- ZnPd₂In (space group Fm3̄m): PET-OMAD-S (machine-learned potential) V/N 15 A^3/atom
- Ta₂NbN₃ (space group Cm): BEEF-vdW formation energy per atom -1.1 eV per atom
- ZrV2S5Se (space group Cm): r²SCAN+rVV10 average V-site bond length (6 nearest neighbors) 2.407 Å
- Zr2CO (space group R-3m): AM05 density of states N(E) averaged over approximately EF ± 0.2 eV 0.293 states/eV per atom, Fermi-surface average of vF 6.845 10⁵ m/s
- TlYTe₂ (space group R3m): vdW-DF3-opt1 elastic-constant Debye temperature TD 170.1 K
- Ni₃Cu (space group R3̄m): HSE06 (remark: doubtful) V/N 11 A^3/atom
- ordered Mg₀.₂₅Cd₀.₇₅O (space group P4̄3m), +1.5% strain applied along the [110] axis: HSE12 V/N 15 A^3/atom
- Pt₅AgP (space group P4/mmm): r2SCAN density of states N(E) averaged over approximately EF ± 0.2 eV 0.684 states/eV per atom
- ordered Ga₀.₇₅Al₀.₂₅P₀.₂₅As₀.₇₅ (space group P3m1): SCAN+rVV10 formation energy per atom -0.4 eV per atom
- CaF2 (space group Fm-3m), +2.25% shear strain between [110] and [001]: LDA lowest zone-centre optic mode frequency (negative when imaginary) 271.9 cm⁻¹
- Sr₄SbBiO (space group I4mm): PBEsol compression modulus 40 GPa
- ordered Ta₀.₅Nb₀.₅W₀.₅Mo₀.₅ (space group P4mm): PBEsol compression modulus 248 GPa
- MgBeZn₄S₆ (space group P3m1): LAK hole conductivity effective mass (directional harmonic mean) 0.618 m_e
- SnCdSe₂ (space group P4̄m2): PET-OMat-S (machine-learned potential) V/N 34 A^3/atom
- Zr₂VB₄ (space group Immm): r2SCAN formation energy per atom -0.7 eV per atom
- ScAlTa2O8 (space group Cmmm): MS1 hole conductivity effective mass (directional harmonic mean) 1.995 m_e
- SnNiSb (space group F-43m): LDA calculated bandgap energy 0.0 eV
- RbKBr2 (space group Fm-3m): HSE06 volumetric mass density 3.443 g/cc, average distance from each atom to its closest neighbor 3.545 Å, a 8.186 Å, average Br-site bond length (8 nearest neighbors) 3.545 Å
- Zr₃NiO (space group Cmcm), (001)-plane biaxial strain: +2%: HISS density of states N(E) averaged over approximately EF ± 0.2 eV 0.449 states/eV per atom, strain energy Es 13.19 meV atom⁻¹, average of the two in-plane principal stresses (tension taken as positive) 6.528 GPa
- Zn₂ScPd₂ (space group C2/m): LDA density of states N(E) averaged over approximately EF ± 0.2 eV 0.397 states/eV per atom
- Ta₃Te (space group Pm3̄n): PET-OMAD-S (machine-learned potential) polycrystalline longitudinal elastic wave velocity vl 4.453 km s⁻¹, S-wave velocity of the polycrystalline material 2.420 km s⁻¹, elastic-constant Debye temperature TD 306.5 K
- ordered AlP₀.₅As₀.₅ (space group R3m): PBEsol on HSE06 bands+SOC (remark: doubtful) directionally averaged hole mobility at 300 K 233.1 cm²/Vs, μh,ab (300 K) 316.4 cm²/Vs, hole mobility along the c axis at 300 K 66.55 cm²/Vs, mean μp within the strained plane at T = 300 K 316.4 cm²/Vs, mobility of holes along the normal to the strained plane at T = 300 K 66.55 cm²/Vs
- TlSe-type In₀.₅Ga₀.₅Se (space group I4/mcm): SCAN+rVV10 formation energy per atom -0.6 eV per atom
- LiAgAl₂Se₄ (space group I4̄2m), +3.6% shear deformation between [110] and [001]: HSE06 calculated minimum vertical band gap 2.593 eV